DFT results

InS, 2D slab / r2SCAN+D3(BJ) / ionization energy: 6.6 eV
ordered W₀.₅Mo₀.₅O₃, 2D slab, under an in-plane biaxial strain of +2% / PBE0@PBE (remark: doubtful) / ionization energy: 10.4 eV